DFT results

diffusion of the Al vacancy along the Σ11 (113)[1-10] symmetric tilt grain boundary in L12 Al3Sc was studied in PBEsol (remark: not checked against measurements), where its segregation energy relative to the same defect in bulk Al<sub>3</sub>Sc (negative = favourable) equals 0.04 eV.
Within PBEsol + Boltzmann transport with a constant mean free path, tetragonal Hf<sub>2</sub>Al (I4/mcm, tetragonal) (structure optimized with r2SCAN) (remark: the same calculation in r2SCAN missed its lab check; so anisotropic that a polycrystal's value can lie far from the mean) is found to have an apparent carrier conc. n<sub>Hall</sub> at 295 K (from magnitude of avg. R<sub>H</sub>) of 2.79 ×10²² cm⁻³ and a carrier Hall mobility normalised to a mean free path of 1 nm at 295 K of 1.72 cm² V⁻¹ s⁻¹.
Within one-shot HSE06 on r2SCAN+rVV10 orbitals and geometries, a free-standing (111) film of 4 cation layers cut from polar orthorhombic (Pca21) HfO2 (polar axis c, with 1 × (F⁻ added on the positive face and O replaced by F on the negative face) per 45 Å² cell) (remark: not checked against measurements; the k-mesh can miss a band edge) is found to have an ionisation energy of the positively polarised face of 8.37 eV, an IE of the P⁻ face of 7.78 eV, a P+ surface electron affinity of 2.45 eV, a χ (P⁻ surface) of 1.86 eV and a computed band gap (counting any surface states) of 5.93 eV.
Within r2SCAN+rVV10, polar orthorhombic (Pca21) Hf0.5Zr0.5O2 with Ge on 6.25% of the cation sites ((001) film at -2% biaxial strain, one quasi-random Hf15Zr15Ge2O64 cell, uniform polarization reversal with oxygen crossing the cation planes, through Pbcm) is found to have a mean displacement of the anion sublattice relative to the cation sublattice of 0.752 Å and a path-averaged effective charge of an anion of -2.00 e.